DFT results

Cl-terminated Si(100)-(2×1) (one Cl per dimer atom), C atom (in C2H6Al; bonded to 3 H and Al; one of 2 alike) of reacted AlMe3 (split into C2H6AlCl (with Cl from the slab, with no bond to the surface) and CH3 (on Si)), adsorbed at an areal density of 0.85/nm² / HSE06 ΔSCF on r²SCAN+rVV10 geometries (remark: not checked against measurements; other products may be lower) / core-level C 1s binding-energy shift (relative to C bonded to 3 H and Al in gaseous AlMe3): -0.58 eV
bare monoclinic HfO2(001), C atom (bonded to H and 2 C) of intact adsorbed acetylacetone (enol), coverage 0.95 per nm² / r²SCAN ΔSCF on r²SCAN+rVV10 geometries (remark: not checked against measurements; the surface is metastable, as it has a lower form; at best metastable, as a reacted form is lower; a bond of the surface opens) / core-level C 1s binding-energy shift (relative to C bonded to H and 2 C in gaseous Hacac): -0.73 eV / initial-state part of the C 1s shift (relative to C bonded to H and 2 C in gaseous Hacac): 0.55 eV / final-state (screening) part of the C 1s shift (relative to C bonded to H and 2 C in gaseous Hacac): -1.28 eV
OH-terminated amorphous SiO₂ (4.1 OH nm⁻²), C atom (in C8H25N4Sn; bonded to 3 H and N; one of 8 alike) of reacted Sn(NMe2)4 (turned into C8H25N4Sn (with H from the slab, on O)), adsorbed at an areal density of 0.69/nm² / PBEsol ΔSCF on r²SCAN+rVV10 geometries (remark: not checked against measurements; one small patch, and a learned potential made the glass; the surface is metastable, as it has a lower form; other products may be lower) / core-level C 1s binding-energy shift (relative to C bonded to 3 H and N in gaseous Sn(NMe2)4): 0.23 eV
bare C54-phase TiSi₂(001), C atom (bonded to O, and to 2 Si and Ti of the surface) of intact adsorbed CO, adsorbed at an areal density of 0.64/nm² / RPBE ΔSCF on r²SCAN+rVV10 geometries (remark: not checked against measurements; the thin slab distorts; the surface is metastable, as it has a lower form) / core-level C 1s binding-energy shift (relative to C bonded to O in gaseous CO, after adding the adsorbate-free surface's work function): -8.44 eV
adsorbate-free Ru(0001), C atom (in CH3; bonded to 3 H, and to 3 Ru of the surface) of reacted AlHMe2 (split into CH4Al (on Ru) and CH3 (on Ru)), adsorbed at an areal density of 0.99/nm² / PBEsol ΔSCF on r²SCAN+rVV10 geometries (remark: not checked against measurements; other products may be lower) / core-level C 1s binding-energy shift (relative to C bonded to 3 H and Al in gaseous AlHMe2, after adding the adsorbate-free surface's work function): -0.36 eV
adsorbate-free W(110), C atom (in C2H6Al; bonded to 3 H and Al) of the adsorbed product of the step AlMe3 → AlMe2* + Me*, adsorbed at an areal density of 0.88/nm² / RPBE ΔSCF on r²SCAN+rVV10 geometries (remark: not checked against measurements; the product may have lower forms) / core-level C 1s binding-energy shift (relative to C bonded to 3 H and Al in gaseous AlMe3, after adding the adsorbate-free surface's work function): -1.40 eV
4H-silicon carbide, Oᵢ-Si_C, 4H polytype, charge +2, on the C site with 4 Si at 1.88 to 1.90 Å, atom: C with 5 Si at 1.94 to 2.21 Å, 2.0 Å from the defect / r²SCAN ΔSCF (remark: such values missed their lab check) / core-level C 1s binding-energy shift (relative to the same site in the perfect crystal): 2.14 eV / core-level C 1s binding-energy shift (relative to the mean over C's sites in the perfect crystal): 2.12 eV / initial-state part of the C 1s shift (relative to the same site in the perfect crystal): 2.42 eV / final-state (screening) part of the C 1s shift (relative to the same site in the perfect crystal): -0.28 eV
α-Al₂O₃ (0001) (hydroxylated, bridging OH: 15.3 nm⁻²), C atom (in C9H21O3Ti; bonded to H, O and 2 C; one of 3 alike) of the adsorbed product of the step O-H* + Ti(OiPr)4 → O-Ti(OiPr)3* + iPrOH, adsorbed at an areal density of 0.73/nm² / r²SCAN ΔSCF on r²SCAN+rVV10 geometries (remark: not checked against measurements; the product may have lower forms) / core-level C 1s binding-energy shift (relative to C bonded to H, O and 2 C in gaseous Ti(OiPr)4): -1.57 eV / initial-state part of the C 1s shift (relative to C bonded to H, O and 2 C in gaseous Ti(OiPr)4): -0.79 eV / final-state (screening) part of the C 1s shift (relative to C bonded to H, O and 2 C in gaseous Ti(OiPr)4): -0.78 eV